First-principles data

smithsonite (ZnCO3) (space group R-3c), -1.2% uniaxial strain along [0001] by DFT-PBEsol → ⟨ε⊥⟩ 0.265 %
tetragonal ordered Li₀.₅Na₀.₅TaO₃ (space group P4/mmm) by DFT-PBE → B0 196 GPa
tetragonal GaAu₂ (space group I4/mmm) by DFT-PBEsol → B0 133 GPa
monoclinic Zr₂CoNaH₁₁ (space group C2/m) by SCAN → average DOS within approximately ±0.4 eV of the Fermi level 0.150 states/eV per atom
trigonal NbLiNaO₂ (space group P3m1) by DFT-PBEsol → calculated Eg 0.00 eV
monoclinic ordered Sc₀.₃₇₅In₀.₂₅Al₀.₃₇₅N (space group Cm), Cm ordering, 67% unlike pairs by DFT-PBEsol → density 5.365 g/cm³, average nearest-neighbor distance 2.066 Å, cell length a 9.909 Å, unit-cell parameter b 4.407 Å, unit cell dimension c 8.842 Å, angle between the a and c axes of the conventional cell 116.7 °
TiAl3N4 (space group Pm) by MACE-MPA-0 (machine-learned potential) → heat of formation -1.40 eV per atom
trigonal MoSTe (space group P3m1), +1% (0001) biaxial strain by PBE+D3(BJ) → out-of-plane strain normal to (0001) -0.417 %